Formula  Symmetry  Case  Functional  Remark  Result
tetragonal CeAu4Zn2  I4/mmm  -  MS-PBEl  doubtful: the cell isn't fully relaxed  electronic DOS in a window of about ±0.4 eV centered on the Fermi energy 0.721 states/eV per atom; spin polarization near the Fermi level 45.01 %; max. atomic spin moment ms 0.759 μB
tetragonal indium bismuthide  P4/nmm  indium-site lutetium (Lu_In), Lu doping level: 12.5%  HSE06  -  electronic DOS in a window of about ±0.4 eV centered on the Fermi energy 0.285 states/eV per atom